| formula | symmetry | case | method | density of states within about 0.4 eV of the Fermi level [states/eV per atom] |
|---|---|---|---|---|
| SrLaRu2Ge2 | P4mm | Hf substituting for La, 1 in 4 | r2SCAN+SOC | 0.603 |